r2SCAN predicts that monoclinic Be2Ge5N8 in P2_1/m, No. 11 has a net magnetic moment of 0.00 μB per atom. r2SCAN predicts that orthorhombic CoGaAl in Pnma, No. 62 has a ratio of the second-greatest to the greatest of the three principal plasma energies of 0.66, a share of sunlight that a flat surface absorbs of 50 %, a transmittance of daylight through a film 10 nm thick of 40 %, a plasmonic quality −ε1/ε2 at 633 nm of 0.00, a reflectance at 633 nm of 49 % and a contrast of the reflectance between polarisations at 633 nm of 11 points. HSE06, on the structure from r2SCAN+U, of the electrons alone, at long wavelengths gives wolframite-type FeVO4 a refractive index of 2.663 and a birefringence of 0.365. r2SCAN gives the (0001) surface of CdB4N4 in P-6m2 a surface energy of 0.05 J/m². PBEsol predicts that tetragonal ZnGa2GeN4 in I-42m, No. 121 (temperature: 300) has a lattice thermal conductivity in its best direction at 300 K by the Boltzmann equation in PBEsol of 90.57 W/(m K), a mean lattice thermal conductivity with one isotope of each element at 300 K by the Boltzmann equation in PBEsol of 97.72 W/(m K), a share of the heat-carrying phonons' scattering that is by four-phonon collisions at 300 K by the Boltzmann equation in PBEsol of 3.7 %, a free path beyond which half of the heat is carried at 300 K by the Boltzmann equation in PBEsol of 364.4 nm, a lattice thermal conductivity along a at 300 K by the Boltzmann equation in PBEsol of 87.12 W/(m K) and a lattice thermal conductivity along b at 300 K by the Boltzmann equation in PBEsol of 87.12 W/(m K). r2SCAN predicts that tetragonal Ag2MgSnTe4 in I-4, No. 82 (temperature: 900, carriers: electrons, doping: 19) has a mobility of electrons at 900 K by AMSET along the second-best axis of 48 cm²/(V s), a share of polar phonons in the pure crystal's scattering of electrons at 900 K of 83 %, a rate at which polar phonons scatter electrons in the pure crystal at 900 K of 78.6 per ps, a mobility with 10¹⁹ electrons per cm³ at 900 K by AMSET of 35 cm²/(V s), a conductivity with 10¹⁹ electrons per cm³ at 900 K by AMSET of 56 S/cm and a peak power factor with electrons at 900 K by AMSET along the best axis of 12.1 μW/(cm K²). Boltzmann equation in the hybrid HSE06 gives SrAlGeBO6 in P21/c a share of the lattice thermal conductivity that is tunnelling between modes at 300 K by the Boltzmann equation in HSE06 of 12.83 %, a ratio of the lattice thermal conductivity in HSE06 at 300 K in the best direction to that in the worst of 1.3, a lattice thermal conductivity in HSE06 at 300 K in the worst direction of 3.51 W/(m K), a mean width of the phonons, as a share of their frequency, in HSE06 at 300 K of 1.6 % and a mean lattice thermal conductivity at 300 K by the Boltzmann equation in HSE06 of 4.10 W/(m K). r2SCAN gives rhombohedral CdGe6Te7 in R3, No. 146 a density of 6.06 g/cm³, an energy above competing phases of 63 meV/atom and a cohesive energy of 2.95 eV/atom. r2SCAN gives the (11-1) surface of Ta8MoGa2Sn in C2/c a surface energy of 2.40 J/m². HSE06 predicts that tetragonal TlCuCd2Sb2Se2S4 in I-4, No. 82 has a lattice thermal conductivity in its best direction at 300 K by the Boltzmann equation in HSE06 of 0.31 W/(m K). r2SCAN predicts that B3 ZnO (temperature: 300, grain: 20) has a lattice thermal conductivity in its best direction at 300 K by the Boltzmann equation in r2SCAN of 53.00 W/(m K), a mean lattice thermal conductivity with one isotope of each element at 300 K by the Boltzmann equation in r2SCAN of 59.53 W/(m K), a share of the heat-carrying phonons' scattering that is by four-phonon collisions at 300 K by the Boltzmann equation in r2SCAN of 13.8 %, a free path beyond which half of the heat is carried at 300 K by the Boltzmann equation in r2SCAN of 122.6 nm, a lattice thermal conductivity along a at 300 K by the Boltzmann equation in r2SCAN of 53.00 W/(m K) and a lattice thermal conductivity along b at 300 K by the Boltzmann equation in r2SCAN of 53.00 W/(m K). When ZnO (wurtzite, P63mc) is measured, the thermal conductivity is 60 W/(m K) (in the basal plane). r2SCAN gives zircon-type TiSiO4 (nonmagnetic calculation) a density of 4.00 g/cm³ and a cohesive energy of 6.51 eV/atom.